DFT results

We ran SevenNet-l3i5+D3(BJ) (machine-learned potential) on GaSeF (Pnnm) and found that its lowest q = 0 optical phonon frequency ν_opt (minus sign if imaginary) is 34.54 cm-1.
We ran r2SCAN+SOC on Pd2Bi (Cmc21) (remark: doubtful: it includes the strain energy of another functional's geometry) and found that its heat of formation is -0.16 eV/atom.
When a neutral Ag-on-Sc antisite defect in Ag4HfSc (P4/mmm) (24-atom supercell, elemental reference states) is calculated with DFT-HSE06 (remark: doubtful: it includes the strain energy of another functional's geometry), the E_form is 1.73 eV.
We ran DFT (LDA) on SnCdGe2O6(010) surface (C2/c) (10.0 Å thick layer) (remark: doubtful: it includes the strain energy of another functional's geometry) and found that its surface energy per unit area is 0.64 J/m².
We ran HISS on BiAu4Pd5(110) surface (P4/mmm) (7.1 Å thick layer) (remark: doubtful: it includes the strain energy of another functional's geometry) and found that its surface energy per unit area is 0.95 J/m².
We ran HSE12+SOC on the (100) surface of ScAlGe (C2/m) (16.4 Å film) and found that its computed Eg is 0.00 eV.
When Ag substituting for Nb (site 2 of 2) in beta-Pt3Nb (1 of 8 replaced) is calculated with DFT-HSE06, the N(E) within ~0.4 eV of EF is 0.408 states/eV per atom.
When GaCuAu4(010) surface (Cmmm) (10.9 Å thick layer) is calculated with r2SCAN+rVV10, the N(E) within ~0.2 eV of EF is 0.315 states/eV per atom.
When Zn2Cu9Ge (P4/mmm) is calculated with DFT (LDA), the N(E) within ~0.4 eV of EF is 0.287 states/eV per atom.
We ran DFT-HSE06 on a neutral Au vacancy defect in AuTi2 (I4/mmm) (27-atom simulation cell) and found that its N(E) within ~0.4 eV of EF is 0.434 states/eV per atom.
When a neutral Co-on-Nb antisite defect in CuCo4Nb (F-43m) (24-atom supercell, elemental reference states) is calculated with DFT-r2SCAN, the E_form is 1.33 eV.
We ran PET-OMat-S (machine-learned potential) on Al substituting for S in GaS (R-3m) (1 of 26 replaced) (remark: doubtful: it includes the strain energy of another functional's geometry) and found that its substitutional energy is 3.84 eV.